At the HISS level, Hf_Y in YIrSi [Pnma] (with 12.5% hafnium) shows a density of states within about 0.4 eV of the Fermi energy of 0.206 states/eV per atom.